When an O atom (bonded to 3 In and 1 Ga; 3.26 Å from the defect) at an O vacancy (charge 0; the missing O was bonded to 3 In and 1 Ga; nearest metals In at 1.9 Å, In at 2.0 Å, In at 2.5 Å, Ga at 2.5 Å and Ga at 2.9 Å) in amorphous InGaZnO$_4$ (a-InGaZnO$_4$) is calculated with DFT-r2SCAN (remark: such values missed their lab check; a learned potential made the glass), the quadrupole coupling C_Q of ¹⁷O is 2.12 MHz and the field-gradient asymmetry η is 0.86.